Calculated properties

rVV10 gives PuAl3 in Pm-3m (+4.5% biaxial strain in the (001) plane) a net magnetization of 0.0 μ_B/atom.
GGA-PBEsol predicts that Fe$_2$SbO in #141 (fixed Fe$_2$BiO cell) has a net magnetization of 0.0 μ_B/atom.